r2SCAN gives Sr2Au3Sb (space group Fmmm) a mean Bader charge (Sr) of 1.47 e, a mean Bader charge (Au) of -0.78 e and a mean Bader charge (Sb) of -0.59 e.
r2SCAN predicts that PdCuSn₄ (space group I4/mcm) has a reflectance (450 nm) of 72 %, a reflectance (550 nm) of 72 %, a reflectance (633 nm) of 73 % and a reflectance (650 nm) of 73 %.
r2SCAN predicts that CmSb₅O₁₂ (space group R3̄m) has a site moments (Cm) of 6.69 μB.
r2SCAN+rVV10 predicts that RbAuThSe3 (space group Cmcm) has a volume of 29.0 Å³ per atom.
r2SCAN gives Rb2TlZrOF5 (space group I4mm) a formation energy of -3.10 eV per atom.
r2SCAN+U predicts that K4MnO4 (space group P-1) has a magnetisation of 0.21 T.
r2SCAN gives Ti₃CuO (space group Cmcm) a bulk modulus of 172 GPa.
r2SCAN predicts that MnIrGe (space group Pnma) has a net magnetic moment of 1.34 μB per atom.